crystal; case; method; remark; log10 uptake-rate ratio, Mo(110) over SiO₂, at 150 °C (lower bound); log10 uptake-rate ratio, Mo(110) over SiO₂, at 250 °C (lower bound); log10 uptake-rate ratio, Mo(110) over SiO₂, at 350 °C (lower bound); log10(uptake rate on Mo(110) / uptake rate on SiO₂) at 150 °C, upper limit; log10(uptake rate on Mo(110) / uptake rate on SiO₂) at 250 °C, upper limit; log10(uptake rate on Mo(110) / uptake rate on SiO₂) at 350 °C, upper limit
bare molybdenum(110) versus amorphous SiO₂, OH coverage 4.1 nm⁻²; "initial uptake of (diisopropylamino)silane after the inhibitor aniline (100 Pa; a full layer wherever it stays), precursor at 10 Pa"; transition-state theory on r2SCAN+rVV10 (no better than guessing on published processes); "this method missed its lab check on sticking probabilities; first steps on ideal surfaces, not a film's selectivity; one patch of a glass that a learned potential made; the limits are for a further step that takes 1 s or no time; the reference surface relaxed to a lower form; the slab has a lower form; this approach missed its lab check on selectivity; uptake on Mo(110) is rough"; -20.9; -17.7; -14.8; -16.7; -14.2; -11.9